Calculated properties

Calculations on substitutional Ga on the Al site (Ga_Al) (site 1 of 3) in Al9CaSr4 in R-3m (3.7% Ga doping) with DFT-PBEsol yield a near-Fermi-level density of states (DOS, window half-width ≈ 0.4 eV) of 0.456 states/eV per atom.
Calculations on the neutral Pd vacancy (V_Pd) (13-fold site) in Al2Pd5 in P-1 (28-atom host supercell) with DFT-r2SCAN yield a mean radial shift ⟨Δr⟩ of the defect's first neighbours (negative if inward) of -0.037 angstrom and a displacement d_max of the most displaced host atom of 0.171 angstrom.
With DFT-PBEsol, we obtain for the (010) surface plane of RbC in Pnma (11.7 Å thick film) a valence band maximum below the vacuum level of 3.07 eV.
Calculations on the (110) surface plane of FeFr3F6 in Fm-3m (10.1 Å thick film) with sX-LDA yield an EA of 2.10 eV.
Calculations on YMnGe in Pnma with PBEsol+DMFT yield a largest screened d-shell local moment in the paramagnetic phase of 3.454 μ_B and a largest instantaneous d-shell magnetic moment of 3.621 μ_B.
Calculations on the (101) surface plane of Sn2Nb in I4/mcm (8.6 Å thick film) with r2SCAN+rVV10 (remark: doubtful: it includes the strain energy of another functional's geometry) yield an E_surf of 1.23 J/m^2.
With DFT-HSE06, we obtain for the (11-20) surface plane of ordered PbSe0.4Te0.6 in R-3m (8.9 Å thick film) a mean nearest-neighbour distance of 2.954 angstrom, a z_max − z_min of the slab's atomic positions of 7.252 angstrom and a minimum interatomic distance of 2.849 angstrom.
Calculations on substitutional Na on the Ga site (Na_Ga) (site 1 of 2) in gamma-GaSe (on 1 of 14 sublattice sites) with r2SCAN+rVV10 yield a substitution energy of 0.46 eV.
Calculations on IrRhNi2Al4 in P4/mmm with PET-OMat-S (machine-learned potential) yield an atomic volume of 12.9 A^3/atom.
Calculations on the (001) surface of ScZrTe in P4/nmm (7.9 Å film) with vdW-DF yield a work function φ of 2.61 eV.
With r2SCAN+D3(BJ), we obtain for Ca2ZnO3 in Cmc21 an atomic volume of 14.5 A^3/atom.
Calculations on a 2D sheet of Sb2SeTe2 in P2/m (3 layers thick) with rVV10 yield an EA of 4.88 eV.